SiGe (R3m) by PET-OMAD-S (machine-learned potential) → lattice thermal conductivity at room temperature, averaged over x, y and z 75.29 W/m·K, κ$_{ph}$(300 K) perpendicular to the c axis 82.40 W/m·K, κ$_L$,c(300 K) 61.07 W/m·K, orientation-averaged phonon thermal conductivity at room temperature for isotopically pure material 98.81 W/m·K
thortveitite-type In$_2$Ge$_2$O$_7$ by WC (remark: doubtful: it includes the strain energy of another functional's geometry) → formation energy per atom -1.7 eV per atom